Computed values

crystal	symmetry	case	lab value	theory	remark	surface energy [J/m²]
Rh2In3(0001) surface	P-3m1	10.9 Å thick film	-	hybrid DFT (HSE06)	doubtful: it includes the strain energy of another functional's geometry	1.00
NiAu4Zn3(110) surface	P4/mmm	8.8 Å thick film	-	SOGGA	doubtful: it includes the strain energy of another functional's geometry	1.21
Y2Pt2In3(001) surface	C2/m	13.6 Å thick film	-	DFT (r2SCAN)	-	1.05
NiB4(11-20) surface	R-3m	7.2 Å thick film	-	DFT (r2SCAN)	-	2.32
Ta5Pt(010) surface	Cmmm	13.5 Å thick film	-	r²SCAN+D3(BJ)-ATM	-	3.32
Ta2NbRu2Cu	P4mm	(110) surface, 6.4 Å film	-	DFT (LDA)	doubtful: it includes the strain energy of another functional's geometry	2.66
Cs2SrMnBr6(10-10) surface	P-3m1	6.7 Å thick film	-	PET-OMat-S (machine-learned potential)	-	0.05
Sc3As2Se(100) surface	Immm	7.6 Å thick film	-	PET-OMat-S (machine-learned potential)	-	1.17
Ga2Al3N5	I4/mmm	(110) surface, 8.2 Å film	-	PET-OMat-S (machine-learned potential)	-	1.01
VW2GeSi5(110) surface	I4mm	6.8 Å thick film	-	r²SCAN+SOC	doubtful: it includes the strain energy of another functional's geometry	2.23
Y5Te(110) surface	P4/mmm	13.4 Å thick film	-	hybrid DFT (HSE06)	doubtful: it includes the strain energy of another functional's geometry	0.85
MoCo2(10-10) surface	P6_3/mmc	12.0 Å thick film	-	MS1	doubtful: it includes the strain energy of another functional's geometry	2.50
La2AsSb	P4/mmm	(110) surface, 12.6 Å film	-	hybrid DFT (HSE06)	doubtful: it includes the strain energy of another functional's geometry	0.52
Th2Pd2In(100) surface	P4/mbm	15.6 Å thick film	-	hybrid DFT (HSE06)	doubtful: it includes the strain energy of another functional's geometry	1.56
Ta8W(100) surface	I4/mmm	19.6 Å thick film	-	DFT (r2SCAN)	-	2.69
hcp Sn(10-10) surface	-	11.7 Å thick film	Sn (I41/amd): mean surface energy 0.673 J/m² (at melting point, in vacuum, zero creep)	PET-OMAD-S (machine-learned potential)	-	0.32
In2Ga2BAs5(010) surface	Cm	7.9 Å thick film	-	hybrid DFT (HSE06)	-	0.47
Ni2AuZn	Pmmn	(100) surface, 10.6 Å film	-	DFT (PBEsol)	-	1.61
Ni3P(001) surface	Cmcm	16.4 Å thick film	-	HISS	doubtful: it includes the strain energy of another functional's geometry	2.05
C14 TiCr2(10-10) surface	P6_3/mmc	4.2 Å thick film	-	r²SCAN+rVV10	-	3.33
TiIrPt(10-10) surface	P6_3/mmc	11.3 Å thick film	-	r²SCAN+D3(BJ)-ATM+SOC	doubtful: it includes the strain energy of another functional's geometry	2.37
Mg3Au2Ag2	R-3m	(11-20) surface, 9.2 Å film	-	hybrid DFT (HSE06)	doubtful: it includes the strain energy of another functional's geometry	0.90
FePt2(110) surface	I4/mmm	9.6 Å thick film	-	EAM (force field)	-	2.60
Sr5Ca(010) surface	Pmmn	18.7 Å thick film	-	r²SCAN+rVV10	-	0.52
Nb5Co	Cmmm	(100) surface, 9.1 Å film	-	DFT (r2SCAN)	-	2.26
InGaO2	R-3m	(11-20) surface, 6.0 Å film	-	hybrid DFT (HSE06)	doubtful: it includes the strain energy of another functional's geometry	1.16
Li2TaO3(010) surface	C2/m	8.8 Å thick film	-	hybrid DFT (HSE06)	-	1.79
Hf2NiZnN(100) surface	P4/nmm	10.2 Å thick film	-	hybrid DFT (HSE06)	doubtful: it includes the strain energy of another functional's geometry	1.63
TiIrCuAl(110) surface	F-43m	10.7 Å thick film	-	DFT (r2SCAN)	-	1.88
Ba2Mg2ScBi4	C2/m	(001) surface, 21.6 Å film	-	hybrid DFT (HSE06)	doubtful: it includes the strain energy of another functional's geometry	0.41
Zr2TiSi2	P4/mbm	(100) surface, 3.4 Å film	-	DFT (PBEsol)	-	2.58
MgAs2O6(11-20) surface	P-31m	9.6 Å thick film	-	DFT (r2SCAN)	-	1.44